DFT results

## α-cristobalite SiO2(101) with 4.9 single silanols per nm², band of the Si-O stretch of OH bonded to Si (mixed with the motion of the slab's own bonds; the lower in wavenumber of 2 such; one mode per cell) at the reacting site after the step O-H* + SiH3(NiPr2) → O-SiH3* + HNiPr2, 1.6 nm² cell
rev-vdW-DF2 results
remark: not checked against measurements; another conformer than in r2SCAN+rVV10; the product may have lower forms
absolute IR intensity A per cell (E-field perpendicular to the surface): 20 km/mol

## β-Si3N4(10-10) covered with NH2 (4.5 nm⁻²) and NH (4.5 nm⁻²), band of the wag of NH2 bonded to Si (mixed with the motion of the slab's own bonds; 6 modes per cell) at the reacting site before the step N-H* + HfCl4 → N-HfCl3* + HCl, 1.3 nm² per periodic cell
r2SCAN+rVV10 results
remark: not checked against measurements; less sure, as it couples to atoms that were held
absolute IR intensity A per cell (E-field perpendicular to the surface): 170 km/mol

## Si(100)-p(2×2) (clean, buckled dimers), band of the Hf-N stretch of N bonded to two C and Hf (mixed with the symmetric Hf-C stretch of CH bonded to two C and Hf; the lower in wavenumber of 2 such; one mode per cell) at the reacting site after the step HfCp(NMe2)3 → Hf(C5H5)(NMe2)2* + NMe2*, 1.2 nm² per periodic cell
r2SCAN+rVV10 results
remark: not checked against measurements; the product may have lower forms
absolute IR intensity A per cell (E-field perpendicular to the surface): 0.6 km/mol

## clean (0001) surface of ruthenium, band of the Ru-F stretch of F bonded to Mo and Ru (mixed with the antisymmetric Mo-F stretch of F bonded to Mo and Ru; 3 modes per cell) at the reacting site after the step MoF6 → MoF5* + F*, 1.0 nm² per periodic cell
rev-vdW-DF2 results
remark: not checked against measurements; the product may have lower forms
absolute IR intensity A per cell (E-field perpendicular to the surface): 13 km/mol

## hydroxyl-terminated monoclinic HfO2(-111) with 2.3 terminal and 2.3 bridged OH per nm², band of the Hf-O stretch of OH bonded to Hf (mixed with the torsion of OH bonded to Hf; one mode per cell) at the reacting site before the step OH* + MeSO3H → O3SMe* + H2O, 1.3 nm² per periodic cell
r2SCAN+rVV10 results
remark: not checked against measurements
absolute IR intensity A per cell (E-field perpendicular to the surface): 2.7 km/mol

## clean (111) surface of iridium, band of the Ir-C stretch of CH2 bonded to C and Ir (one mode per cell) at the reacting site before the step Et* + H* → C2H6 (earlier: C2H6 dissociates at a bond to H), 1.0 nm² per periodic cell
r2SCAN+rVV10 results
remark: not checked against measurements
absolute IR intensity A per cell (E-field perpendicular to the surface): 0.5 km/mol

## OH-terminated amorphous InGaZnO4 (6.9 OH nm⁻²), band of the Si-O stretch of OH bonded to Si (mixed with the Si-O stretch of O bonded to Ga and Si; one mode per cell) at the reacting site after the step O-Si(SiCl3)Cl2* + H2O → O-Si(SiCl3)Cl(OH)* + HCl (earlier: Si2Cl6 binds at O-H and loses Cl as HCl; SiCl3 = trichlorosilyl), 1.2 nm² per periodic cell
GGA-PBEsol results
remark: not checked against measurements; one small patch, and a learned potential made the glass; another conformer than in r2SCAN+rVV10; the product may have lower forms
absolute IR intensity A per cell (E-field perpendicular to the surface): 12 km/mol

## clean (110) surface of tungsten, band of the rock of CH3 bonded to N (the 2nd highest in wavenumber of 3 such; one mode per cell) at the reacting site after the step SiMe3(NMe2) → SiMe3* + NMe2*, 1.1 nm² per periodic cell
rev-vdW-DF2 results
remark: not checked against measurements; the product may have lower forms
absolute IR intensity A per cell (E-field perpendicular to the surface): 0.0 km/mol

## clean (110) surface of molybdenum, band of the bend of CH bonded to two C and Ru (mixed with the C-C stretch of CH bonded to two C and Ru; the 4th highest in wavenumber of 6 such; 2 modes per cell) at the reacting site after the step RuCp2 → Ru(C5H5)* + C5H5*, 1.1 nm² per periodic cell
rev-vdW-DF2 results
remark: not checked against measurements; the product may have lower forms
absolute IR intensity A per cell (E-field perpendicular to the surface): 0.0 km/mol

## Si0.5Ge0.5(100), with OH on each dimer's Si and H on its Ge, on alternate sides of the row, band of the bend of GeH bonded to Ge and two Si (2 modes per cell) at the reacting site after the step O-H* + SiMe3(NMe2) → O-SiMe3* + HNMe2, 1.2 nm² per periodic cell
GGA-PBEsol results
remark: not checked against measurements; one random arrangement of the alloy; the product may have lower forms
absolute IR intensity A per cell (E-field perpendicular to the surface): 0.4 km/mol